DFT results

## ZrV4W in F-43m, No. 216, under an applied pressure of 6 GPa
HISS results
mean atomic volume: 14.5 Å3/atom

## WTiSi3C5 in P3m1, No. 156, uniaxial strain ε = -2.4% along [11-20]
GGA-PBEsol results
lowest zone-centre optic mode frequency (negative when imaginary): 66.56 1/cm